DFT (r2SCAN) predicts that In<sub>2</sub>O<sub>3</sub> in the Ia-3 structure with 3.12% substitution of In by B (9.5×10²⁰ cm⁻³) (periodic array of neutral dopants, site beside 6 O, at the undoped r2SCAN lattice, site symmetry 1, no spin-orbit coupling) (remark: not checked against measurements; another form is close in energy, and other methods may prefer it) has a band velocity relative to the undoped band's (corrected for the array's band folding, conduction band, at the level that one electron per dopant would reach) of 0.97, a spectral weight kept by the unfolded band (conduction band, at the level that one electron per dopant would reach) of 92 %, a share of the band on B (conduction band, at the level that one electron per dopant would reach) of 0.3 % and a share of the band on the replaced atom before doping (conduction band, at the level that one electron per dopant would reach) of 1.7 %.

r2SCAN+rVV10 gives the reaction La-O + H2 → La-H + H-O of one molecule with one La-O bond in amorphous-phase La<sub>2</sub>O<sub>3</sub> (at one 2.39 Å bond picked for a low transition state and for a low product, with the attacked La bonded to 6 O, and the leaving O to 3 La at angles of 105° and 106° to the bond, with the molecule beside it, before it reacts) (remark: a learned potential made the glass) a distance from the attacked La to the leaving O of 2.41 Å, a distance from the attacked La to the molecule's attacking H of 2.59 Å, a distance from the molecule's attacking H to the transferred H of 0.77 Å and a distance from the leaving O to the transferred H of 2.31 Å.

r2SCAN+rVV10 predicts that the band of the antisymmetric deformation of CH3 bonded to C (mixed with the antisymmetric deformation of CH3 bonded to N; scissor of CH2 bonded to C and N; 9 modes per cell) at the reacting site after the step Hf(NEtMe)4 → Hf(NEtMe)3* + NEtMe* on bare Ge(100), with buckled dimers (p(2×2)) (1.3 nm² cell) (remark: the product may have lower forms) has a harmonic wavenumber of the band's lowest mode of 1454 cm-1 and a harmonic wavenumber of the band's highest mode of 1488 cm-1.

hybrid DFT (HSE06) predicts that Ga on Al's site next to Ga on Al's site in α-Al2O3 (space group R-3c) (charge -1, spin 1/2, about C1 symmetry) (remark: this charge is never the stable one) has a net spin on all the Al atoms of 0.04 electrons, a net spin on all the Ga atoms of 0.44 electrons and a net spin on all the O atoms of 0.53 electrons.

DFT (r2SCAN) predicts that La-doped monoclinic Hf<sub>0.25</sub>Zr<sub>0.75</sub>O<sub>2</sub> (P21/c) with La on 6.25% of cation sites and charge-compensating vacancies on 1.56% of O sites (stress-free, one quasi-random Zr23Hf7La2O63 cell) (remark: not checked against measurements) has an energy relative to the polar Pca21 phase of -26.3 meV per formula unit.

r2SCAN+rVV10//rev-vdW-DF2 predicts that I loss from AlI<sub>3</sub>* to give AlI<sub>2</sub>* and I* on the Al-terminated (001) facet of θ-CuAl<sub>2</sub> already covered by 8.2 Cl adatoms per nm² (1.46 nm² cell) (remark: the same calculation in rev-vdW-DF2 missed its lab check on clean surfaces' barriers; the surface itself rearranges; the layer rearranges into a higher form than its reference, and a lower one may exist; it binds differently on the clean surface; the clean surface's value is doubtful) has an energy of the transition state less that on the clean surface, both relative to the gas of 2.03 eV.

optB86b-vdW on r2SCAN geometries predicts that vacancy-mediated migration of W in Pd<sub>2</sub>Si (space group P-62m) (on Pd's site, paired with a vacancy of Pd, rich limits set by the pure elements or spontaneous vacancies, ignoring other compounds) (remark: the same calculation in r2SCAN missed its lab check; diffusion in real samples may be far faster) has an activation energy of diffusion with equilibrium vacancies (Pd-rich) of 2.96 eV and an activation energy of diffusion with equilibrium vacancies (Si-rich) of 1.95 eV.

rev-vdW-DF2 gives solid Cr(C9H10O)(CO)3 (C9H10O has SMILES CC1COc2ccccc21) (molecular crystal, space group C2/c, 8 formula units per primitive cell) a mean Cr-C bond length of 2.099 Å, a shortest intermolecular O-H contact of 2.18 Å, a shortest intermolecular C-H contact of 2.50 Å, a shortest intermolecular H-H contact of 1.94 Å and a shortest intermolecular Cr-C contact of 4.30 Å.

PBE0-D3(BJ)/SMD//B3LYP-D4 predicts that the aqueous cleavage of the Si-O bond of Si(OH)3-OH by water (helped by acetic acid) (3 further explicit waters, etchant at 1 mol/L, associative path) (remark: this method missed its lab check) has a Gibbs energy barrier at 25 °C (largest rise from the reactants or any minimum reached first) of 64.8 kJ/mol and a log10 of the Eyring rate per bond in s⁻¹ (25 °C, 1 mol/L of etchant) of 1.4.

r2SCAN+rVV10 gives the band of the antisymmetric C-H stretch of CH3 bonded to Ga (4 modes per cell) at the reacting site after the step GaMe3 → GaMe2* + Me* on clean Ir(111) (1.0 nm² cell) (remark: not checked against measurements; the product may have lower forms) an infrared intensity (per cell, field normal to the surface) of 6.1 km/mol.

DFT (r2SCAN) gives an In atom (bonded to 6 O; 3.51 Å from the defect) at an O vacancy holding one H (charge +1; as H on metal; the missing O was bonded to 4 In; nearest metals In at 2.3 Å, In at 2.4 Å, In at 2.5 Å, In at 2.6 Å and In at 3.5 Å) in In<sub>2</sub>O<sub>3</sub> with an amorphous structure (remark: not checked against measurements; a learned potential made the glass; without the cell's charged background, about 0.2 eV higher per unit of positive charge; with the core hole its sign may differ) an initial-state In 1s binding-energy shift (relative to its element's mean in the defect-free film) of 0.08 eV and an initial-state In 1s binding-energy shift (relative to the same atom without the defect) of 0.05 eV.

DFT (r2SCAN) predicts that the vacancy–C complex (V<sub>N</sub>–C<sub>N</sub>) in wurtzite AlN (space group P6<sub>3</sub>mc) (charge +2, Cs symmetry, local vibrational mode: the only one) (remark: may lie within the host's longitudinal optical band) has a share of the mode's kinetic energy (on the defect's C) of 0.64, a share of the mode's kinetic energy (on an Al 1.86 Å from the defect's C) of 0.08, a share of the mode's kinetic energy (on an Al 1.89 Å from the defect's C) of 0.07 and an angle of the motion from the c axis (for the defect's C) of 48 degrees.

r2SCAN molecular dynamics gives a recoiling Sb atom in AlSb (space group F-43m) (bonded to 4 Al, 144-atom cell at 0 K, kicked about 3° off [-1-1-1], 3° from pointing at a bonded neighbour, on a line that passes 0.1 Å from the Al atom 2.7 Å ahead, one trajectory after a recoil of 10.9 eV) a potential energy over the perfect crystal's (at 7.93 fs) of 0.62 eV, a potential energy over the perfect crystal's (at 10.72 fs) of 1.17 eV, a potential energy over the perfect crystal's (at 16.61 fs) of 2.58 eV, a potential energy over the perfect crystal's (at 23.36 fs) of 3.33 eV, a potential energy over the perfect crystal's (at 34.66 fs) of 3.32 eV and a potential energy over the perfect crystal's (at 50.39 fs) of 4.47 eV.

r2SCAN with half a core hole gives an O atom (neighbours Zn at 1.99 Å (which has 4 O), In at 2.15 Å (5 O), In at 2.15 Å (5 O), In at 2.17 Å (6 O); 2.56 Å from the defect) at an O vacancy (charge 0; the missing O was bonded to 4 In; nearest metals In at 1.8 Å, In at 2.1 Å, In at 2.4 Å, In at 2.6 Å and In at 3.8 Å) in amorphous In-Ga-Zn-O (In:Ga:Zn = 3:1:1) (remark: such values missed their lab check; a learned potential made the glass) a shift of the onset of the O K-edge absorption (relative to the same atom without the defect) of -0.74 eV and a shift of the centroid of the O K-edge absorption (relative to the same atom without the defect) of -0.31 eV.

PBEsol ΔSCF on r2SCAN+rVV10 geometries predicts that an N atom (in C4H13N2Si; bonded to 2 C and Si) of the adsorbed product of the step O-H* + SiH(NMe2)3 → O-SiH(NMe2)2* + HNMe2 on hydroxylated monoclinic ZrO2(-111), with 4.5 bridging OH per nm² (coverage 0.75 per nm²) (remark: not checked against measurements; the product may have lower forms) has a core-level N 1s binding-energy shift (relative to N bonded to 2 C and Si in gaseous SiH(NMe2)3) of -0.22 eV.

RPBE//r2SCAN+rVV10 gives the etch step *GaBr2 + Br2(g) → *GaBr2-Br + Br (on 1 As), where Br is shared with In (Br2 splitting its Br-Br bond; once the site has reacted with 2 Br2) on bare (110) facet of In<sub>0.5</sub>Ga<sub>0.5</sub>As (1.46 nm² cell) (remark: not checked against measurements; the alloy is an ordered stand-in; the reference surface relaxed to a lower form) an adsorption energy before reaction (negative if bound) of 0.23 eV and a reaction energy (from the separated reactants to the product) of -1.56 eV.

PBE0-D3(BJ)/SMD//B3LYP-D4 with no outer waters predicts that [Ce(H<sub>2</sub>O)<sub>8</sub>]³⁺(aq) + C<sub>3</sub>H<sub>6</sub>NO<sub>2</sub>⁻(aq) ⇌ [Ce(C<sub>3</sub>H<sub>6</sub>NO<sub>2</sub>)(H<sub>2</sub>O)<sub>7</sub>]²⁺(aq) + H<sub>2</sub>O (ligand, in any protonation state: L-alaninate) (remark: the same calculation in ωB97M-V/SMD missed its lab check; the method's mean absolute error on like measurements is 10.0 log units) has a log10 of the binding constant at 25 °C of 10.0.

LAK on r2SCAN geometries predicts that an O atom (bonded to 3 In and 1 Ga; 3.32 Å from the defect) at interstitial H (charge -1; as H on metal; nearest metals Ga at 1.7 Å, In at 2.0 Å, Ga at 2.6 Å, In at 3.6 Å and Ga at 3.7 Å) in amorphous ternary oxide containing indium and gallium in a mole ratio of 3 to 1 (remark: such values missed their lab check; a learned potential made the glass; usually not the lowest form at this charge) has a quadrupole coupling C_Q of ¹⁷O of -2.64 MHz.

r2SCAN-D4//ωB97X-D3(BJ) gives the gas-phase ligand exchange SiH2ICH2CH3 + Zn(C2H5)2 → SiH2(CH2CH3)2 + Zn(C2H5)I (remark: not checked against measurements) an activation enthalpy at 298 K (from separated reactants, singlet path) of 68.3 kJ/mol.

rev-vdW-DF2 predicts that the elementary step WF<sub>6</sub>* → WF<sub>5</sub>* + F* on tetragonal WSi<sub>2</sub>(112) (Si termination) with N(CH<sub>3</sub>)<sub>2</sub> pre-adsorbed at 3.2 per nm² (1.24 nm² cell) has a W-F distance in the transition state (breaking bond) of 2.79 Å, a magnitude of the transition state's imaginary frequency (rigid slab) of 69 cm-1, a net Bader charge on the adsorbate in the transition state of -1.67 e and a zero-point correction to the forward barrier of 0.01 eV.

RPBE gives In (space group I4/mmm) (body-centred tetragonal structure, in shear on (011) along [1-11], other stresses relaxed) (remark: the same calculation in r2SCAN missed its lab check; in r2SCAN the structure is unstable, or nearly so, even before it's strained; so low a stress is rough, and there may be a later peak; the functionals may not fail in the same way; earlier instabilities weren't tested) an ideal shear strength (first peak of the true stress) of 0.46 GPa.

rev-vdW-DF2 predicts that the surface reaction RhCl(CO)<sub>2</sub>* + Si* ⟶ Rh(CO)<sub>2</sub>* + SiCl* on the Rh(100) slab (remark: a lower path, on which other bonds change too, may exist) has a Rh-Cl distance in the transition state (breaking bond) of 2.33 Å, a Cl-Si distance in the transition state (forming bond) of 3.16 Å, a magnitude of the transition state's imaginary frequency (rigid slab) of 60 cm-1, a net Bader charge on the adsorbate in the transition state of 0.45 e and a zero-point correction to the forward barrier of 0.00 eV.

DFT (r2SCAN) predicts that an O atom (bonded to 2 In and 2 Zn; 3.49 Å from the defect) at an O vacancy holding one H (charge -1; as H on metal; the missing O was bonded to 2 In, 1 Ga and 1 Zn; nearest metals Ga at 1.8 Å, In at 2.1 Å, In at 2.2 Å, Zn at 2.2 Å and In at 3.5 Å) in amorphous In-Ga-Zn-O (In:Ga:Zn = 5:1:3) (remark: not checked against measurements; a learned potential made the glass; it may ionize in a larger cell; metals trap two of the electrons, and in HSE06 such forms are almost never as stable as charge +1; without the cell's charged background, about 0.2 eV higher per unit of positive charge; with the core hole its sign may differ) has an initial-state O 1s binding-energy shift (relative to its element's mean in the defect-free film) of -0.42 eV and an initial-state O 1s binding-energy shift (relative to the same atom without the defect) of -0.10 eV.

DFT (r2SCAN) predicts that an O atom (bonded to 1 In, 1 Ga and 2 Zn; 3.43 Å from the defect) at an O vacancy holding one H (charge -1; as H on metal; the missing O was bonded to 2 In and 1 Zn; nearest metals In at 1.8 Å, In at 1.9 Å, Zn at 2.2 Å, Ga at 2.8 Å and Ga at 3.0 Å) in InGaZnO<sub>4</sub> with an amorphous structure (remark: such values missed their lab check; a learned potential made the glass; the structure isn't a minimum in HSE06; it may ionize in a larger cell; metals trap two of the electrons, and in HSE06 such forms are almost never as stable as charge +1) has a quadrupole coupling C_Q of ¹⁷O of -1.92 MHz and a field-gradient asymmetry η of 0.88.